formula  case  method  remark  result
a-GaZnO (Ga:Zn = 1:2)  Zn atom (bonded to 4 O; to 5 O without the defect; 3.29 Å from the defect) at an O vacancy (charge +2; the missing O was bonded to 1 Ga and 3 Zn; nearest metals Zn at 2.1 Å, Zn at 2.3 Å, Zn at 2.5 Å, Ga at 3.1 Å and Zn at 3.3 Å)  r2SCAN meta-GGA  such values missed their lab check; a learned potential made the glass; includes a lasting rearrangement of the glass  ⁶⁷Zn C_Q 33.6 MHz; quadrupolar asymmetry parameter η_Q 0.53
amorphous In-Ga-Zn oxide (In:Ga:Zn = 2:1:3)  Zn atom (bonded to 4 O at 1.99 to 2.02 Å), defect-free, quenched sample 7  HSE06 on r²SCAN geometries  such values missed their lab check; a learned potential made the glass  ⁶⁷Zn C_Q 19.0 MHz
a-InZnO (In:Zn = 1:5)  Zn atom (bonded to 4 O; 2.60 Å from the defect) at interstitial H (charge +1; as a hydroxyl; nearest metals Zn at 2.3 Å, Zn at 2.3 Å, Zn at 2.6 Å, Zn at 2.6 Å and Zn at 2.7 Å)  HSE06 on r²SCAN geometries  such values missed their lab check; a learned potential made the glass  ⁶⁷Zn C_Q 17.6 MHz
a-GaZnO (Ga:Zn = 5:1)  Zn atom (bonded to 4 O at 1.91 to 2.03 Å), defect-free, quenched sample 5  HSE06 on r²SCAN geometries  such values missed their lab check; a learned potential made the glass  ⁶⁷Zn C_Q -19.3 MHz
a-InZnO (In:Zn = 1:3)  Zn atom (bonded to 4 O; 3.81 Å from the defect) at interstitial H (charge -1; as a hydroxyl; nearest metals In at 2.6 Å, Zn at 2.7 Å, In at 2.7 Å, Zn at 2.9 Å and Zn at 2.9 Å)  HSE06 on r²SCAN geometries  such values missed their lab check; a learned potential made the glass; it may ionize in a larger cell; metals trap two of the electrons, and in HSE06 such forms are almost never as stable as charge +1; includes a lasting rearrangement of the glass  ⁶⁷Zn C_Q 22.0 MHz
a-GaZnO (Ga:Zn = 1:1)  Zn atom (bonded to 4 O at 1.91 to 2.06 Å), defect-free, quenched sample 5  r2SCAN meta-GGA  such values missed their lab check; a learned potential made the glass; the sign means little, as η is near 1  ⁶⁷Zn C_Q 14.7 MHz; quadrupolar asymmetry parameter η_Q 0.98
amorphous Ga-Zn oxide (Ga:Zn = 2:1)  Zn atom (bonded to 4 O; 3.15 Å from the defect) at an O vacancy (charge 0; the missing O was bonded to 2 Ga and 1 Zn; nearest metals Ga at 1.5 Å, Ga at 1.6 Å, Zn at 2.4 Å, Zn at 3.1 Å and Ga at 3.2 Å)  HSE06 on r²SCAN geometries  such values missed their lab check; a learned potential made the glass  ⁶⁷Zn C_Q -27.8 MHz
a-GaZnO (Ga:Zn = 1:5)  Zn atom (bonded to 4 O; 3.48 Å from the defect) at interstitial H (charge -1; as H on metal; nearest metals Zn at 1.6 Å, Zn at 1.7 Å, Zn at 3.1 Å, Zn at 3.5 Å and Ga at 3.5 Å)  LAK on r²SCAN geometries  such values missed their lab check; a learned potential made the glass; usually not the lowest form at this charge; includes a lasting rearrangement of the glass  ⁶⁷Zn C_Q 29.2 MHz
a-InZnO (In:Zn = 1:1)  Zn atom (bonded to 4 O at 1.95 to 2.10 Å), defect-free, quenched sample 7  r2SCAN meta-GGA  such values missed their lab check; a learned potential made the glass  ⁶⁷Zn C_Q -18.1 MHz; quadrupolar asymmetry parameter η_Q 0.85
a-InZnO (In:Zn = 1:2)  Zn atom (neighbours O at 1.87, 1.91 and 1.93 Å; nearest metal Zn at 2.79 Å; 2.8 Å from the defect) at an O vacancy (charge +2; the missing O was bonded to 4 Zn; nearest metals Zn at 2.0 Å, Zn at 2.4 Å, Zn at 2.8 Å, Zn at 2.8 Å and Zn at 3.1 Å)  HSE06 on r²SCAN geometries  such values missed their lab check; a learned potential made the glass; includes a lasting rearrangement of the glass  ⁶⁷Zn C_Q 53.9 MHz; quadrupolar asymmetry parameter η_Q 0.04
amorphous In-Ga-Zn oxide (In:Ga:Zn = 1:3:6)  Zn atom (neighbours O at 1.96, 1.98 and 2.05 Å; H at 1.58 Å; nearest metal Zn at 2.87 Å; 1.58 Å from the defect) at interstitial H (charge -1; as H on metal; nearest metals Zn at 1.6 Å, In at 2.2 Å, Zn at 2.6 Å, Ga at 2.7 Å and Ga at 3.1 Å)  HSE06 on r²SCAN geometries  such values missed their lab check; a learned potential made the glass; usually not the lowest form at this charge; includes a lasting rearrangement of the glass  ⁶⁷Zn C_Q 25.2 MHz; quadrupolar asymmetry parameter η_Q 0.52
amorphous In-Ga-Zn oxide (In:Ga:Zn = 2:1:2)  Zn atom (bonded to 5 O; to 4 O without the defect; 3.80 Å from the defect) at an O vacancy (charge +2; the missing O was bonded to 3 In; nearest metals In at 2.3 Å, In at 2.4 Å, In at 2.5 Å, Zn at 3.2 Å and In at 3.4 Å)  HSE06 on r²SCAN geometries  such values missed their lab check; a learned potential made the glass; includes a lasting rearrangement of the glass  ⁶⁷Zn C_Q 20.6 MHz